DFT results

Crystal, Space group, Theory, Result
CaEu₂B₂O₆, C2/m, r²SCAN+U, mean Eu spin magnetic moment including the spin polarization it induces 7 μB
AuRb₂BrF₈, Immm, r²SCAN shifted to the HSE06 gap, direct absorption onset at α = 1 μm⁻¹ 6.02 eV; computed excess of the optical onset over the energy gap 1.85 eV; direct absorption onset at α = 10 μm⁻¹ 6.28 eV; coefficient of direct absorption for 589 nm light 0.00 per μm; maximum theoretical PV efficiency for a 0.5-micrometer-thick absorber (direct absorption only) 0.0 %
AlCaSi₂, P3̄m1, r²SCAN, reflectivity for light of wavelength 450 nm 46 %; reflectivity for light of wavelength 550 nm 42 %; reflectivity for light of wavelength 633 nm 42 %; reflectivity for light of wavelength 650 nm 41 %
Ni₃CoGe₂, P1̄, r²SCAN, magnetic moment per atom 0.00 μB/atom
PbLiCs₂Br₅, Cmc2₁, r²SCAN+rVV10, nearest-neighbour bond length d(Li–Br) 2.44 angstrom; nearest-neighbour bond length d(Pb–Br) 2.91 angstrom; nearest-neighbour bond length d(Cs–Br) 3.48 angstrom
InRbH₂, Pnma, r²SCAN, Rb-site V_zz 3.07 ×10²¹ V/m²; EFG asymmetry parameter η at the Rb site 0.14; abs(C_Q) for Rb 9.90 MHz; highest zero-field quadrupole resonance frequency of the Rb nuclei 4.97 MHz; In-site V_zz 7.35 ×10²¹ V/m²; EFG asymmetry parameter η at the In site 0.23
InV9S12, R-3, r²SCAN, magnetic moment per atom 0.00 μB/atom
Ba₄NBr₃, Pmn2₁, r²SCAN+rVV10, nearest-neighbour bond length d(Ba–N) 2.48 angstrom; nearest-neighbour bond length d(Ba–Br) 3.30 angstrom
Ag₂SrBaO₄, I4/mmm, r²SCAN, elastic stiffness constant C11 240 GPa; elastic stiffness constant C12 104 GPa; elastic stiffness constant C13 36.4 GPa; elastic stiffness constant C33 131 GPa; elastic stiffness constant C44 32.1 GPa; elastic stiffness constant C66 73.3 GPa
Bi₂La₄TeSe, P2/m, r²SCAN+rVV10, volume-normalized absorption cross section of a small nanosphere in water (400–700 nm) 11 μm²/μm³; volume-normalized absorption cross section of a small nanosphere in water (700–1350 nm) 12 μm²/μm³
Mg₆Ca₅Sr, Cmmm, r²SCAN, DOS at the Fermi level 0.79 per eV per atom
NiLaSi, P6₃/mmc, r²SCAN, interband contribution to ε_2 at 0.5 eV 51; interband contribution to ε_2 at 0.75 eV 60; interband contribution to ε_2 at 1 eV 35; interband contribution to ε_2 at 1.25 eV 20; interband contribution to ε_2 at 1.5 eV 16; interband contribution to ε_2 at 2 eV 12